| Compound | Symmetry | Case | Functional | Remark | ⁹¹Zr isotropic hyperfine coupling constant [MHz] |
|---|---|---|---|---|---|
| monoclinic ZrO2 | P21/c | Si on Zr's site next to a vacancy of O, charge -1, spin 1/2, on the O site with 3 Zr at a mean 2.09 Å, about C1 symmetry, nucleus: Zr with 7 O at 2.04 to 2.29 Å, 3.41 Å from the atom with the most spin | PBEsol on HSE06 geometries | the isotropic part is numerically unsure by about 3 MHz; the isotropic part lacks core polarization | -9.27 |